1. rhenium (space group No. 194), cleavage along the (10-11) plane: DFT-r2SCAN (remark: this method missed its lab check; in r2SCAN the structure is unstable, or nearly so, even before it's strained; leaves out plastic flow and lattice trapping) Griffith K_Ic for the least tough crack-front direction 1.86 MPa m^0.5, Griffith fracture toughness K_Ic (max. over crack front orientations) 1.93 MPa m^0.5